DFT results

- monoclinic Mg₄NbS₃O₂ (space group Cm, No. 8): SG4 (remark: doubtful: the cell and its end members may not have kept one structure) alloy formation enthalpy from the I4/m parent compounds Mg₄NbO₅ and Mg₄NbS₅ 132.4 meV/atom